{"formula": "Si7C", "sg": "P-43m", "case": "under biaxial strain of -0.8% in the (111) plane", "xc": "PW91", "average DOS within approximately ±0.2 eV of the Fermi level [states/eV per atom]": 0.050}
{"formula": "ordered PtS0.5Se1.5", "sg": "C2/m", "xc": "SevenNet-0 (machine-learned potential)", "remark": "doubtful: it includes the strain energy of another functional's geometry", "E − E(Pm ordering) [meV atom⁻¹]": -7.076}
{"formula": "orthorhombic TiBaO3", "experimental value": "TiBaO3 (phase not stated): electron mass 10 m_e (smallest effective mass, slightly oxygen-deficient)", "xc": "r²SCAN", "electron effective mass m* [m_0]": 0.81}
{"formula": "Be2CaAs2", "sg": "P-3m1", "case": "uniaxially strained by -1% along [0001]", "xc": "r²SCAN", "remark": "without LO-TO splitting", "highest-frequency Γ mode without LO–TO splitting [cm⁻¹]": 485}
{"formula": "CuPt-type In0.5Ga0.5As", "case": "under biaxial strain of +1% in the (0001) plane", "xc": "PBEsol", "remark": "without LO-TO splitting", "highest-frequency Γ mode without LO–TO splitting [cm⁻¹]": 241}
{"formula": "Gd2SeP", "sg": "R-3m", "case": "+1.5% (0001) biaxial strain, out-of-plane dimension fixed", "xc": "r²SCAN", "magnetic moment per atom [μB per atom]": 0.00}
{"formula": "MoNbN2", "sg": "P-3m1", "xc": "LDA", "formation enthalpy [eV atom⁻¹]": -1.15}
{"formula": "ordered AlP0.5Sb0.5", "sg": "R3m", "case": "under biaxial strain of +0.8% in the (0001) plane", "xc": "HSE06", "calculated direct gap Eg,dir [eV]": 1.070}
{"formula": "Hg5CdTe6", "sg": "P31m", "xc": "Stillinger-Weber (force field)", "mean atomic volume [Å³/atom]": 33.7}
{"formula": "GeBiSbTe4", "case": "sheet", "xc": "PBE+rVV10L", "remark": "doubtful", "valence band maximum below the vacuum level [eV]": 5.11}
{"formula": "ordered Cd0.5Zn0.5S0.5Se0.5", "sg": "P3m1", "case": "uniaxially strained by -1.6% along [0001]", "xc": "PBEsol", "ΔE vs. the undeformed cell [meV atom⁻¹]": 1.875, "uniaxial stress (+ tensile, − compressive) [GPa]": -1.472}
{"formula": "PbYPO", "sg": "P4/mmm", "xc": "LDA", "average DOS within approximately ±0.2 eV of the Fermi level [states/eV per atom]": 0.202, "average Fermi velocity [10⁵ m/s]": 5.556}
{"formula": "LaScBr4Cl2", "sg": "Pm", "case": "+0.75% uniaxial strain along [001]", "xc": "HSEsol", "calculated electronic band gap [eV]": 3.57}
{"formula": "TaMo3", "sg": "R-3m", "xc": "PBEsol", "formation enthalpy [eV atom⁻¹]": -0.10}
{"formula": "FeNi3", "sg": "R-3m", "case": "under biaxial strain of -0.5% in the (11-20) plane", "xc": "EAM (force field)", "ΔE vs. the undeformed cell [meV atom⁻¹]": 0.770, "⟨σ∥⟩ (tension positive) [GPa]": -2.316}
{"formula": "Ga3Os", "sg": "P42/mnm", "xc": "LDA", "harmonic average of the effective mass of holes over crystal directions [m_0]": 0.337}